Simulation summary

Q: What does DFT (r2SCAN) give for cubic boron monoarsenide in F-43m?
A: The harmonic mean of the directional hole effective masses is 0.220 m0.

Q: What does rSCAN give for thallium antimony ditelluride in R-3m?
A: The ΔE_f is -0.25 eV atom⁻¹.